DFT results

ωB97X-D3(BJ) predicts that gaseous AlF2Cl (name: chlorodifluoroaluminium) has a Hirshfeld atomic charge of Al of 0.75 e, a Hirshfeld net atomic charge on each fluorine of -0.29 e and a Hirshfeld atomic charge of Cl of -0.17 e.
r²SCAN predicts that InAs (F-43m) with Si on 6.25% of the In sites (1.1×10²¹ cm⁻³) (periodic array of neutral dopants, at the undoped r2SCAN+rVV10 lattice, no spin-orbit coupling) (remark: not checked against measurements) has a VBM energy of the doped crystal relative to the pristine VBM, after alignment at the host cores of -0.111 eV, an unfolded spectral weight of the valence band maximum of 94 %, a Si character of the VBM of 0.6 %, a ΔE_C on doping (host-core aligned) of -0.208 eV, a fraction of spectral weight preserved at the conduction band edge of 95 % and a Si contribution to the conduction band minimum of 3.4 %.
PBEsol predicts that randomly distributed substitutional Al on W sites in W [Im-3m, cubic] (12.0 for every 100 atomic sites of the perfect crystal) has an RMS atomic displacement from lattice sites of 0.04 angstrom and a largest principal strain against the perfect crystal at equal volume (in any cell, uncertain by up to 2 points) of 0.1 %.
PBE0-D3(BJ)//ωB97X-D3(BJ) predicts that the gas-phase dissociative ionization e⁻ + ZrEtCl → ZrCl + C2H5⁺ + 2 e⁻ (remark: not checked against measurements; a ground state's spin is unsure) has an E_th (thermochemical, 0 K) of 11.06 eV.
PBEsol on r²SCAN+rVV10 geometries predicts that a shorted capacitor of polar (Pca21) Hf0.5Zr0.5O2 (001) between Cu(111) electrodes (8 cation planes thick, ordered alloy, fcc Cu strained to fit the film, abrupt single-domain model, polarization counted from cubic fluorite) (remark: the same calculation in HSE06 missed its lab check) has an electron barrier height for polarization directed away from the interface of 1.75 eV, an electron SBH at the interface on the head side of the polarization vector of 2.17 eV, a φ_Bp at the interface where P points from the electrode into the film of 2.30 eV and a hole Schottky barrier height with polarization pointing toward the interface of 1.88 eV.
PBE0-D3(BJ)//ωB97X-D3(BJ) predicts that gaseous PtS2 (name: platinum disulfide) has a singlet–triplet electronic energy gap (E_T − E_S) of 0.55 eV.
r²SCAN predicts that V_O + 2 H near the a-Al2O3/a-InGaZnO4 interface (distance from interface 2 into the amorphous InGaZnO4: 0.7 Å) (remark: one site in one model; one charge is only metastable; the glass itself may hold the carrier; the same calculation in HSE06 missed its lab check) has a thermodynamic transition level ε(+2/0) relative to the valence band maximum of amorphous InGaZnO4 of 2.43 eV.
ωB97M-V//ωB97X-D3(BJ) gives the gas-phase dissociation GeCl2(OEt) → GeCl(OEt) + Cl (remark: not checked against measurements) a 0 K bond dissociation energy of 1.79 eV.
r²SCAN+rVV10//rev-vdW-DF2 predicts that the reaction between surface-bound ZnI and H that leaves Zn and HI adsorbed on the (110) plane of molybdenum (remark: this method puts whole depositions too far uphill; a bond is so stretched that an adsorbate may be little more than its pieces) has a reaction energy relative to isolated adsorbed species, without coadsorbate interactions of 2.38 eV.
rev-vdW-DF2 predicts that Al-terminated γ-TiAl(110) bearing a C6H6 adlayer (in-plane cell area 1.83 nm²) (remark: at best metastable in rev-vdW-DF2; a forced packing, past saturation; the program warned about an electronic state) has a work function at an adsorbate density of 4.4 nm⁻² of 4.18 eV and a mean atoms-in-molecules (Bader) net charge per adsorbate at 4.4 per square nanometre of -1.32 e.
a collision-limit estimate on PBE0-D3(BJ) predicts that the gas-phase reaction GeCl2(NH2)2 → GeCl(NH2)2 + Cl (remark: not checked against measurements) has a maximum possible log10 k∞ at 200 °C, k∞ in s⁻¹ of -26.1, a maximum possible log10 k∞ at 300 °C, k∞ in s⁻¹ of -18.5 and a maximum possible log10 k∞ at 400 °C, k∞ in s⁻¹ of -13.2.
ωB97M-V//ωB97X-D3(BJ) predicts that the gas-phase dissociation HfF4(CO)⁺ (in loosely held pieces) → HfF4 + CO⁺ (remark: not checked against measurements; DFT may falsely share the charge between the ion's pieces) has a dissociation energy at 0 K of 2.07 eV.
PBEsol ΔSCF on r²SCAN+rVV10 geometries gives a surface Ir atom (bonded to 9 Ir, and to Hf of the adsorbate; level with the adsorbate-free surface's top heavy atom; one of 2 alike) beside intact adsorbed Hf(NMe2)4 on uncovered (111) face of iridium (surface concentration Γ = 0.98 nm⁻²) (remark: its lab check passed, but had no case like this) an Ir 4f7/2 binding energy (referenced to the Fermi level, calibrated to one measured line) of 60.27 eV and an Ir 4f7/2 CLS relative to the substrate component of -0.53 eV.
r²SCAN predicts that an O vacancy with added 2 H near the interface of orthorhombic Hf0.5Zr0.5O2(100) on amorphous SiO2 (0.3 Å into the orthorhombic Hf0.5Zr0.5O2 from interface 1) (remark: one site in one model; not checked against measurements) has a binding energy (positive if bound) relative to 2 separate atoms of interstitial H 2.8 Å into the amorphous SiO2 (Fermi level at mid-gap of orthorhombic Hf0.5Zr0.5O2) of 0.47 eV and a binding energy (positive if bound) relative to 2 separate atoms of interstitial H 2.8 Å into the amorphous SiO2 (Fermi level at the CBM of orthorhombic Hf0.5Zr0.5O2) of -0.32 eV.
r²SCAN with HSE06 band edges + a polaron self-interaction correction gives B on C's site in Si2CN4 [Aea2] (with chemical potentials relative to the elements of -2.75 eV for B and 0 eV for C) (remark: the host itself is unstable; the chemical potentials are unsure; not checked against measurements) a formation energy in the 0 charge state with the Fermi level at the valence band maximum of 2.56 eV.
PBE0-D3(BJ)/SMD//B3LYP-D4 predicts that Si–N bond cleavage in Si(CH3)2(NH2)-NHSiH3 (a cluster model of SiCN) by HF2⁻ in aqueous solution (associative attack at 1 molar etchant, with 3 more water molecules included explicitly) (remark: this method missed its lab check) has a free energy of the pre-reaction complex with respect to the isolated reactants at 25 °C of 10.8 kJ mol⁻¹, a ΔG of TS1 for Si-F bond formation at 25 °C with respect to the separate reactants of 59.4 kJ mol⁻¹, a Gibbs free energy of the first intermediate (adduct) relative to the separated reactants at 25 °C of -4.0 kJ mol⁻¹, a G(INT2, adduct) − G(separated reactants) at 25 °C of 65.6 kJ mol⁻¹ and a relative free energy of the product complex (PC) at 25 °C, with the sum of the isolated reactants set to zero of -15.0 kJ mol⁻¹.
optB88-vdW//rev-vdW-DF2 gives SiH3SiH2SiH2(ads) → SiH2SiH2(ads) + SiH3(ads) on Mo5Si3(110) with Si termination (remark: not checked against measurements; a bond is so stretched that an adsorbate may be little more than its pieces) a reaction energy relative to isolated adsorbed species, without coadsorbate interactions of -1.20 eV.
PBE0-D3(BJ)//ωB97X-D3(BJ) gives the gas-phase dissociative ionization e⁻ + HfCl4(OMe2) → HfCl4 + Me2O⁺ + 2 e⁻ (remark: not checked against measurements) an E_th (thermochemical, 0 K) of 10.28 eV.
transition-state theory on r²SCAN+rVV10 gives the reaction C5HF6O2* + H* → Hhfac at a full inhibitor layer of hexafluoroacetylacetone (enol) (bound by Hhfac + NH2* → C5HO2F6* + NH3; 1.7 per nm²) on a-Si3N4 surface bearing 4.3 NH2 groups and 4.3 NH groups per nm² (A = 1.16 nm² per cell) (remark: this method missed its lab check on layers' densities and losses; its edge-sharing tetrahedra may be unusually reactive; one patch of a glass that a learned potential made; the slab has a lower form) a log10 of the rate coefficient for desorption of the gaseous product in s⁻¹ at 250 °C of 10.6.
LAK + Boltzmann transport with a constant mean free path predicts that AlB2-type VB2 (after r2SCAN structural relaxation) (remark: the same calculation in r2SCAN missed its lab check) has a Hall carrier density at 295 K from the absolute value of the average Hall coefficient of 25.2 ×10²² cm⁻³ and a 295 K Hall mobility per nm of MFP of 0.345 cm² V⁻¹ s⁻¹.
HSE06 gives the point defect Cu_i in α-Al2O3 [R-3c, rhombohedral] (lowest-energy structure taken separately for each charge) (remark: the supercell may bias an open shell's anisotropy; not checked against measurements) a change in defect formation energy at -1.5% volumetric strain under hydrostatic deformation, charge state +2, Fermi level at the VBM of 294 meV, a change in defect formation energy at +1.5% volumetric strain under hydrostatic deformation, charge state +2, Fermi level at the VBM of -284 meV, an E_form(ε_biax = -2%) − E_form(ε_biax = 0), (001) plane, q = +2, E_F = E_V of 436 meV, an E_form(ε_biax = +2%) − E_form(ε_biax = 0), (001) plane, q = +2, E_F = E_V of 41 meV, a change in defect formation energy at -1% strain under uniaxial stress along [100] for charge state +2, most favorable orientation, Fermi level at the VBM of 56 meV and a change in defect formation energy at +1% strain under uniaxial stress along [100] for charge state +2, most favorable orientation, Fermi level at the VBM of -23 meV.
r²SCAN + T-matrix and Boltzmann transport gives the point defect Cu_i in B3 AlAs (charge state +1, free-carrier scattering neglected) (remark: this method missed its lab check on dopants that give free carriers; the defect's scattering is probably a little low) a defect concentration at which κ_latt(300 K) is 10% below its defect-free value of 2.4e+18 per cm³ and a defect concentration at which κ_latt(300 K) is 50% below its defect-free value of 3.7e+19 per cm³.
CCSD(T)//ωB97X-D3(BJ) predicts that the dissociation of an isolated WCl2Br2 molecule into WClBr2 and Cl⁻ upon capture of a free electron (remark: not checked against measurements) has an E_th (thermochemical, 0 K) of 0.25 eV.
r²SCAN gives a free-standing 0.85 nm diameter [2-1-10] nanowire of WC [P-6m2] (16 atoms per repeat, as W8C8) (remark: this method missed its lab check on elements' work functions; magnetic here, unlike the bulk, perhaps spuriously) a work function Φ of 4.76 eV.
HSE06 ΔSCF on r²SCAN geometries gives a Zn atom (neighbours O at 1.85, 1.92, 2.01 and 2.48 Å; nearest metal Zn at 2.98 Å; 1.92 Å from the defect) at an O vacancy (charge +2; the missing O was bonded to 3 In and 1 Zn; nearest metals Zn at 1.9 Å, In at 2.3 Å, In at 2.6 Å, In at 2.7 Å and In at 3.2 Å) in amorphous In-Zn oxide (In:Zn = 2:1) (remark: not checked against measurements; a learned potential made the glass; without the cell's charged background, about 0.2 eV higher per unit of positive charge) a Zn 2p core-level binding energy shift relative to the Zn average in the defect-free film of 0.58 eV.
PBE0-D3(BJ) predicts that the gas-phase reaction Nb(NEtMe)5 → Nb(NEtMe)4 + NEtMe (remark: not checked against measurements) has a bond dissociation energy at 298 K (as an enthalpy) of 194.0 kJ mol⁻¹ and a molar reaction entropy Δ_rS_m at 298 K and 1 bar of 250 J/(mol K).
PBEsol predicts that Gd-doped m-HfO2 (P21/c), 6.25 cat% Gd, with 1.56% compensating O vacancies (zero stress, one Hf30Gd2O63 special quasirandom structure (SQS)) has an orientationally averaged static dielectric constant, clamped cell of 18.1, a minimum principal static dielectric constant (clamped, constant strain) of 15.2, an intermediate principal value of the clamped static dielectric tensor of 18.5 and a largest eigenvalue of the static dielectric tensor at fixed strain of 20.4.
PBEsol predicts that polar orthorhombic (Pca21) HfO2 with Be on 9.38% of the cation sites and compensating vacancies on 4.69% of the O sites (stress-free, one quasi-random Hf29Be3O61 cell, single domain, axis 1 the long one and 3 along the polarization as counted from fluorite) (remark: not checked against measurements; the polar phase is strongly distorted; a more distorted form of the stress-free polar phase is lower) has a piezoelectric charge constant d33 of -1.3 pm/V, a piezoelectric charge constant d31 of -1.1 pm/V, a piezoelectric charge constant d32 of -1.7 pm/V, a piezoelectric charge constant d15 of 0.1 pm/V, a piezoelectric charge constant d24 of 9.8 pm/V and a piezoelectric strain coefficient d33,f of a laterally clamped film, along c of -2.21 pm/V.
PBEsol on r²SCAN geometries gives one Na atom inserted into an a-C:H network containing 36% hydrogen (q = +1 e, Fermi level in mid-gap, arithmetic mean over the global-minimum sites of the cells) (remark: not checked against measurements; the glass is a bond-switching model) a solution energy with respect to elemental bulk Na of 0.14 eV and a solution energy relative to a free sodium atom of -1.02 eV.
r²SCAN predicts that a self-supporting film (orientation (001), thickness 0.78 nm) of MoSi2 [I4/mmm, tetragonal] (atomic layers: 6, termination: Si on Mo (both surfaces), as-cut outer layer spacing: 1.29 Å, adsorbate: N (ordered, top surface), coverage: 9.7 atoms/nm²) has a relaxed interlayer spacing d_1,2 (layers numbered from the top) of 1.315 angstrom, a relaxed interlayer spacing d_2,3 (layers numbered from the top) of 1.287 angstrom and a relaxed interlayer spacing d_3,4 (layers numbered from the top) of 1.290 angstrom.
rev-vdW-DF2 on r²SCAN+rVV10 geometries gives one CO2 molecule in compacted amorphous SiO2 (single-cell bottleneck in a ring containing 8 silicon and 8 oxygen atoms, center-to-nearest-atom distance 1.85 Å in the pristine glass, closest approach 2.39 Å between C and O) (remark: not checked against measurements; the glass is a bond-switching model) a permeation activation energy E_P (maximum along the most favorable pathway through the glass, measured from the free gas) of 2.24 eV and a diffusion barrier (highest point on the lowest-barrier path through the glass, relative to the lowest-energy site) of 2.10 eV.
HISS predicts that an As_2O≡Ga• centre near the interface of Al2O3 on cation-terminated In0.5Ga0.5As(001) (0.5 Å into the In0.5Ga0.5As from interface 2, the lower cation-terminated (001) face of In0.5Ga0.5As against Al2O3, total charge 0, reaction: among the atoms of Ga• + HF, a step that breaks In-As, In-F, Al-O and O-H and forms Ga-F, In-H and Al-F) (remark: one path at one site in one model; not checked against measurements) has a total-energy change from separated reactants to separated products of 0.36 eV.